| formula | system | theory | remark | TS energy vs. the neutral site alone plus a free H atom [eV] | E_FS relative to neutral site + free H atom [eV] |
|---|---|---|---|---|---|
| vacant O site near the interface of SiO2 on the (001) surface of Si0.75Ge0.25 strained to Si | 5.7 Å into the amorphous SiO2 from interface 1, total charge 0, reaction: Si-Si + a free H atom → Si• + H-Si, or a bridge of H | r²SCAN | one path at one site in one model; not checked against measurements | -0.08 | -1.79 |